Formula, Space group, Case, Theory, Remark, Result
KNaTaNbO₆, Pmmm, -, SevenNet-0 (machine-learned potential), -, formation energy -2.57 eV/atom
SrAuBi₂, -, "(100) surface slab, roughly 7 angstroms thick, using the ordered phase's crystallographic axes, outermost strontium atoms replaced by barium", DFT (PBEsol), -, mean distance to the nearest neighbour 3.088 Å; height between the outermost atoms 5.583 Å; distance from a replaced site to the nearest atom of the rest of the film 3.359 Å
(100) zircon-type BiVO₄ surface, -, 11.0 Å thick, HISS+SOC, -, calculated band gap 4.02 eV
Ta₄V₃Rh, P4/mmm, -, DFT (PBEsol), -, density of states within about 0.4 eV of the Fermi level 1.087 states/eV per atom
Ag₂CuTaTe₄, P4̄2m, -, MS1, -, formation energy -0.26 eV/atom
BaGa3Al, -, "(100) film, about 11 Å thick, with Sn for the outermost Al", DFT (PBEsol), -, work function 3.69 eV
AgTlO₂, R3̄m, "Au incorporated on the Ag sublattice (AuAg), 11.1% Au substitution", r2SCAN meta-GGA, -, density of states within about 0.4 eV of the Fermi level 0.263 states/eV per atom
HfTaGe, I4/mmm, -, r2SCAN+D3(BJ)-ATM, -, density of states within about 0.2 eV of the Fermi level 0.376 states/eV per atom
(110) CsUAgSe₃ surface, Cmcm, 12.1 Å thick, DFT-LDA, -, net magnetic moment 0.33 μB/atom
Hf₄NbN₄, I4/m, "neutral H at an interstitial site (Hᵢ), relative to the pure elements, supercell of 36 atoms", PET-MAD-S 1.6 (machine-learned potential), -, formation energy -0.25 eV
Pd₄S, P4̄2₁c, -, SevenNet-l3i5 (machine-learned potential), -, elastic constant C44 27.48 GPa; Poisson's ratio (Hill average) 0.395; longitudinal speed of sound in a polycrystal 4.338 km/s; transverse speed of sound in a polycrystal 1.811 km/s; elastic Debye temperature 245.5 K
K₅AuCl₄, C2/m, -, r2SCAN+D3(BJ)+SOC, doubtful: it includes the strain energy of another functional's geometry, formation energy -1.85 eV/atom
(101̄1) Fe₂Co₃ surface, R3̄m, 8.5 Å thick, r2SCAN meta-GGA, not the ground state, work function 4.47 eV
WMoSTe₃, P2₁/m, "two-dimensional (2D) nanosheet, 1-layer slab", TPSS, doubtful: it includes the strain energy of another functional's geometry, formation energy -0.30 eV/atom
PdAl₂, Fm3̄m, "Pt incorporated on the Pd sublattice (PtPd), 25% Pt substitution", MS-B86bl, doubtful, density of states within about 0.4 eV of the Fermi level 0.331 states/eV per atom
(110) TiIrPdCu surface, F4̄3m, 4.3 Å thick, SevenNet-l3i5 (machine-learned potential), "doubtful: the cells may differ in a second way, such as a distortion that only some of them made, so their differences needn't come from the stated change", surface energy 1.29 J/m2
monoclinic InVO₄, C2/m, "Ge incorporated on the In sublattice (Ge_In) (site 2 of 2), on 1 of 4 sublattice sites", DD-r2SCANH, -, calculated gap between filled and empty levels 2.420 eV; net spin moment of the cell 1 μB; largest spin moment on one atom 0.210 μB
Ti₄GaC₂Se, P6̄m2, -, HSE06 hybrid DFT, doubtful: it includes the strain energy of another functional's geometry, formation energy -1.05 eV/atom
Sr₂BaCd₃Pb₂Te₈, C2/m, -, r2SCAN meta-GGA, -, hole mass (harmonic mean over directions) 0.446 m_e
Ca4AuGa3, Pmm2, "neutral Ca vacancy (next to 4 Au and 3 Ga), 32-atom cell", r2SCAN meta-GGA, -, density of states within about 0.4 eV of the Fermi level 0.524 states/eV per atom
CsRbPb₂Bi₂, Imm2, -, DFT (PBEsol), -, lowest optical phonon at the zone centre (negative if imaginary) 30.74 cm⁻¹
(110) CaY₅Ru₄ surface, P4/mmm, 9.6 Å thick, r2SCAN meta-GGA, -, work function 3.37 eV
Ga₃Al₁₉In₂Sb₂₄, P31m, close dopant pair, PET-OMat-S+D3(BJ) (machine-learned potential), -, interaction energy of the pair (negative for attraction) 0.054 eV
CdHg₃ZnTe₅, R3m, -, r2SCAN meta-GGA, -, formation energy -0.33 eV/atom